- gas-phase dissociative ionization e⁻ + GeEt3Cl → GeEt2Cl + C2H5⁺ + 2 e⁻: r2SCAN-D4//ωB97X-D3(BJ) (remark: not checked against measurements) thermodynamic threshold (T = 0 K) 11.22 eV
- gas-phase dissociative ionization e⁻ + GaCl2(OSiMe3) → GaCl(OSiMe3)⁺ (rearranged) + Cl + 2 e⁻: PBE0-D3(BJ)//ωB97X-D3(BJ) (remark: not checked against measurements) thermodynamic threshold (T = 0 K) 10.18 eV
- the gas-phase dissociative ionization e⁻ + WO(OMe)2 → W(OMe)2 + O⁺ + 2 e⁻: PBE0-D3(BJ)//ωB97X-D3(BJ) (remark: not checked against measurements; a ground state's spin is unsure) thermodynamic threshold (T = 0 K) 21.16 eV
- gas-phase EI fragmentation pathway SiH3F + e⁻ → SiH3 + F⁺ + 2e⁻: PBE0-D3(BJ)//ωB97X-D3(BJ) (remark: not checked against measurements) thermodynamic threshold (T = 0 K) 23.60 eV
- the gas-phase dissociative electron attachment e⁻ + Hf(NMe2)3(OMe) → Hf(NMe2)2(OMe)⁻ + NMe2: r2SCAN-D4//ωB97X-D3(BJ) (remark: not checked against measurements) thermodynamic threshold (T = 0 K) 3.73 eV
- the gas-phase dissociative electron attachment e⁻ + HfOI2 → HfI2 + O⁻: ωB97M-V//ωB97X-D3(BJ) (remark: not checked against measurements; spin-contaminated) thermodynamic threshold (T = 0 K) 5.85 eV
- H2O⁺ + InCl2 + 2e⁻ fragmentation channel of gas-phase InCl2(OH2) under electron impact: PBE0-D3(BJ)//ωB97X-D3(BJ) (remark: not checked against measurements) thermodynamic threshold (T = 0 K) 12.99 eV
- the gas-phase dissociative ionization e⁻ + BH2(vinyl) → BH2⁺ + C2H3 + 2 e⁻: ωB97M-V//ωB97X-D3(BJ) (remark: not checked against measurements) thermodynamic threshold (T = 0 K) 13.22 eV
- appearance of Re⁺ from gas-phase ReCl under electron impact (co-products: Cl + 2 e⁻): ωB97M-V//ωB97X-D3(BJ) (remark: not checked against measurements; unsure, as CCSD(T) disagrees; includes a large, rough spin-orbit shift; a ground state's spin is unsure) thermodynamic threshold (T = 0 K) 11.34 eV
- gas-phase dissociative attachment (e + Ir(SiH3)(CO)3 → SiH3⁻ + Ir(CO)3): ωB97M-V//ωB97X-D3(BJ) (remark: not checked against measurements) thermodynamic threshold (T = 0 K) 1.79 eV
- gas-phase dissociative ionization e⁻ + Te(NH2)(NEtMe) → Te(NEtMe)⁺ + NH2 + 2 e⁻: r2SCAN-D4//ωB97X-D3(BJ) (remark: not checked against measurements; a ground state's spin is unsure) thermodynamic threshold (T = 0 K) 9.31 eV
- dissociative electron attachment to gas-phase CFBr2 yielding F⁻ and CBr2: CCSD(T)//ωB97X-D3(BJ) (remark: not checked against measurements) thermodynamic threshold (T = 0 K) 0.78 eV
- gas-phase dissociative ionization e⁻ + nOctSH → CH3CH2CH2CH2CH2CH2CH2CH2S + H⁺ + 2 e⁻, parent molecule: 1-octanethiol: r2SCAN-D4//ωB97X-D3(BJ) (remark: not checked against measurements) thermodynamic threshold (T = 0 K) 17.15 eV
- dissociative ionization of gaseous ZrCl(OH)3 to ZrCl(OH)2⁺ + OH + 2e⁻ by electron impact: B2GP-PLYP-D3(BJ)//ωB97X-D3(BJ) (remark: not checked against measurements) thermodynamic threshold (T = 0 K) 12.29 eV
- gas-phase ion-pair formation e⁻ + AlF3(SMe2) → AlF2(SMe2)⁺ + F⁻ + e⁻: ωB97M-V//ωB97X-D3(BJ) (remark: not checked against measurements) thermodynamic threshold (T = 0 K) 9.75 eV
- dissociative electron attachment to gas-phase POI yielding I⁻ and PO: B2GP-PLYP-D3(BJ)//ωB97X-D3(BJ) (remark: not checked against measurements) thermodynamic threshold (T = 0 K) -0.63 eV